Simulation summary

We ran optB88-vdW//r2SCAN+rVV10 on H2 adsorbed on a full inhibitor layer of (dimethylamino)dimethyl(octyl)silane (bound by SiMe2(nOct)(NMe2) → SiC12H28N* + ½ H2; 1.1 per nm²) on clean TiN(100) (slab cell with a surface area of 1.78 nm²) (remark: r2SCAN+rVV10 missed its lab check on layers' densities and losses; the reference surface relaxed to a lower form) and found that its energy change on adsorption of the intact molecule (negative if bound) is -0.03 eV.

When tricarbonyl(trimethylenemethane)ruthenium adsorbed on a full inhibitor layer of butanethiol (bound by BuSH → C4H9S* + H*; 0.8 per nm²) on bare a-HfO2 (1.19 nm² surface unit cell, gas-phase pressure of 10 Pa) is calculated with transition-state theory on r2SCAN+rVV10 (remark: not checked against measurements; one patch of a glass that a learned potential made; with estimated vibrations), the log10 θ_mol,eq (fractional, non-reactive) at 250 °C is -2.1.

We ran transition-state theory on ωB97M-V//r2SCAN+rVV10 on H2 adsorbed on a full inhibitor layer of aniline (bound by aniline → C6H6N* + H*; 1.4 per nm²) on dried amorphous SiO2, with strained, exposed Si and 1.4 free OH per nm² (1.45 nm² cell, gas at 10 Pa) (remark: r2SCAN+rVV10 missed its lab check on layers' densities and losses; one patch of a glass that a learned potential made; the slab has a lower form) and found that its log10 θ_mol,eq (fractional, non-reactive) at 250 °C is -8.0.

We ran transition-state theory on rev-vdW-DF2//r2SCAN+rVV10 on HfI4 adsorbed on a full inhibitor layer of pyridine (bound by pyridine → C5H4N* + ½ H2; 4.7 per nm²), less one molecule per cell, on pristine W(110) (slab cell with a surface area of 1.48 nm²) (remark: not checked against measurements; it binds more strongly between the inhibitors; with estimated vibrations) and found that its base-10 logarithm of the rate constant for desorption of the intact molecule in s⁻¹ at 250 °C is 10.5 and its base-10 logarithm of the rate constant for desorption of the intact molecule in s⁻¹ at 350 °C is 11.8.

When the reaction CoCp(CO)2 → C7H4CoO2* + H* (by C-H scission; CoCp(CO)2 = dicarbonyl(cyclopentadienyl)cobalt) at a full inhibitor layer of acetic acid (bound by AcOH → C2H3O2* + ½ H2; 7.6 per nm²), less one molecule per cell, on pristine Ru(0001) (1.57 nm² surface unit cell, gas-phase pressure of 10 Pa) is calculated with transition-state theory on r2SCAN+rVV10 (remark: not checked against measurements; the inhibitors move aside, over an unknown barrier; with estimated vibrations), the log10 of the forward prefactor in s⁻¹ at 250 °C, with the adsorbed state as the initial state is 11.6.